DFT results

| formula | symmetry | theory | formation energy from the elements [eV per atom] |
|---|---|---|---|
| C₁₆H₁₂N₂S₂ | P2₁/m | r2SCAN+rVV10 | 0.0 |
| Rb2PaBr4Cl2 | C2/m | r2SCAN+rVV10 | -2.1 |